orthorhombic ordered Cs2Mg0.5Zn0.5O2 (I222) by r2SCAN → density 4.98 g/cm³, cohesive energy per atom 3.33 eV atom⁻¹